Simulation summary

BEEF-vdW on rev-vdW-DF2 geometries gives an ordered monolayer of the carboxylic acid C3H6O2 (R-COOH → RCOO* + H*, R = ethyl, H* on a surface anion) on unmodified HfO2(-111) in the monoclinic phase (4.58 × 10¹⁴ molecules/cm², 2 per cell) (remark: this kind of calculation missed its lab check; such changes were mostly too negative) a Φ_coated − Φ_uncoated (step in E_vac at zero band bending) of -1.41 eV. r²SCAN gives an O atom (bonded to 2 Ga and 2 Zn; 2.75 Å from the defect) at an O vacancy holding two H (charge 0; as two H on metals; the missing O was bonded to 2 In, 1 Ga and 1 Zn; nearest metals Ga at 1.7 Å, Zn at 2.0 Å, In at 2.2 Å, In at 2.6 Å and Zn at 3.3 Å) in amorphous InGaZnO4 cooled from the melt at 3 K/ps (remark: not checked against measurements; a learned potential made the glass; with the core hole its sign may differ) a ΔEB(O 1s, initial state) with respect to the pristine-film O average of 0.39 eV and an initial-state ΔBE(O 1s) vs. the same atom without the defect of -0.03 eV. rev-vdW-DF2 gives the surface reaction CHCHCHCHCC(ads) + O(ads) → CCHCHCHCC(ads) + OH(ads) on Mo(111) (remark: not checked against measurements) an energy change of the surface reaction, each species adsorbed on its own of -0.03 eV. RPBE ΔSCF on r2SCAN+rVV10 geometries predicts that a C atom (bonded to 3 H and N; one of 6 alike) of intact adsorbed HfCp(NMe2)3 on bare (110) face of RuAl (θ = 1.00 nm⁻²) (remark: its lab check passed, but had no case like this; partly dissociated, with a bond stretched by over 18%; at best metastable, as a reacted form is lower) has an EB(C 1s) (EF = 0, calibrated to one experimental line) of 285.46 eV.